| Compound | Symmetry | Functional | Result |
|---|---|---|---|
| LaY3Bi4 | Cmmm, #65 | r2SCAN+rVV10 | La 5d contribution to N(EF) in states per eV per La atom 0.14; La 4f contribution to N(EF) in states per eV per La atom 0.033; Y 4d contribution to N(EF) in states per eV per Y atom 0.12; Bi 6s contribution to N(EF) in states per eV per Bi atom 0.00; Bi 6p contribution to N(EF) in states per eV per Bi atom 0.079 |
| BaSr3Pt8 | R3m | r2SCAN | Ba 5d contribution to N(EF) in states per eV per Ba atom 0.36; Sr 4d contribution to N(EF) in states per eV per Sr atom 0.25; Pt 5d contribution to N(EF) in states per eV per Pt atom 0.51 |
| Ti5Nb2O14 | Cmmm, #65 | r2SCAN+U | Ti 3d contribution to N(EF) in states per eV per Ti atom 0.40; Nb 4d contribution to N(EF) in states per eV per Nb atom 0.35; O 2p contribution to N(EF) in states per eV per O atom 0.013 |
| NbVCTe2 | P3m1 | r2SCAN+rVV10 | Nb 4d contribution to N(EF) in states per eV per Nb atom 0.30; V 3d contribution to N(EF) in states per eV per V atom 0.56; C 2p contribution to N(EF) in states per eV per C atom 0.029; Te 5s contribution to N(EF) in states per eV per Te atom 0.004; Te 5p contribution to N(EF) in states per eV per Te atom 0.13 |
| K3CaF6 | P21/c | r2SCAN | Ca 3d contribution to N(EF) in states per eV per Ca atom 0.029; F 2p contribution to N(EF) in states per eV per F atom 1.70 |
| NpMn2Si2 | I4/mmm, #139 | r2SCAN | Np 6d contribution to N(EF) in states per eV per Np atom 0.30; Np 5f contribution to N(EF) in states per eV per Np atom 0.20; Mn 3d contribution to N(EF) in states per eV per Mn atom 0.32; Si 3p contribution to N(EF) in states per eV per Si atom 0.087 |
| Zr2MnFe | P4/mmm, #123 | r2SCAN | Zr 4d contribution to N(EF) in states per eV per Zr atom 0.77; Mn 3d contribution to N(EF) in states per eV per Mn atom 0.84; Fe 3d contribution to N(EF) in states per eV per Fe atom 0.68 |
| ScTiFeCo | F-43m, #216 | r2SCAN | Sc 3d contribution to N(EF) in states per eV per Sc atom 0.14; Ti 3d contribution to N(EF) in states per eV per Ti atom 0.24; Fe 3d contribution to N(EF) in states per eV per Fe atom 0.28; Co 3d contribution to N(EF) in states per eV per Co atom 0.11 |
| Pt7Ag | Fm-3m | r2SCAN | Pt 5d contribution to N(EF) in states per eV per Pt atom 1.34; Ag 4d contribution to N(EF) in states per eV per Ag atom 0.067 |
| V3AuN | Cmmm | r2SCAN | V 3d contribution to N(EF) in states per eV per V atom 1.04; Au 5d contribution to N(EF) in states per eV per Au atom 0.16; N 2p contribution to N(EF) in states per eV per N atom 0.086 |
| Re4Al11 | P-1, #2 | r2SCAN | Re 5d contribution to N(EF) in states per eV per Re atom 0.62; Al 3p contribution to N(EF) in states per eV per Al atom 0.11 |
| Sc2InN | P63/mmc, #194 | r2SCAN | Sc 3d contribution to N(EF) in states per eV per Sc atom 0.86; In 5s contribution to N(EF) in states per eV per In atom 0.042; In 5p contribution to N(EF) in states per eV per In atom 0.28; N 2p contribution to N(EF) in states per eV per N atom 0.029 |
| Y7Pd2Pt2 | Imm2, #44 | r2SCAN | Y 4d contribution to N(EF) in states per eV per Y atom 1.06; Pd 4d contribution to N(EF) in states per eV per Pd atom 0.13; Pt 5d contribution to N(EF) in states per eV per Pt atom 0.19 |
| Ta2RhSi2 | C2/m, #12 | r2SCAN | Ta 5d contribution to N(EF) in states per eV per Ta atom 0.50; Rh 4d contribution to N(EF) in states per eV per Rh atom 0.30; Si 3p contribution to N(EF) in states per eV per Si atom 0.072 |
| Sc3SiN2 | P63/mmc, #194 | r2SCAN | Sc 3d contribution to N(EF) in states per eV per Sc atom 0.27; Si 3p contribution to N(EF) in states per eV per Si atom 0.17; N 2p contribution to N(EF) in states per eV per N atom 0.012 |
| SnIrS4 | C2/m, #12 | r2SCAN+rVV10 | Sn 5s contribution to N(EF) in states per eV per Sn atom 0.014; Sn 5p contribution to N(EF) in states per eV per Sn atom 0.080; Ir 5d contribution to N(EF) in states per eV per Ir atom 1.52; S 3p contribution to N(EF) in states per eV per S atom 0.76 |